Calculated properties

| compound | symmetry | case | functional | electronic DOS in a window of about ±0.4 eV centered on the Fermi energy [states/eV per atom] |
|---|---|---|---|---|
| Ti4WAl2C3 | R3m, #160 | neutral tungsten on the titanium site (site 3 of 4), 40-atom cell | r2SCAN meta-GGA | 0.374 |
| SrRuCuO5 | C2/c, #15 | neutral ruthenium on the copper site, 32-atom cell | HSE06 hybrid DFT | 0.379 |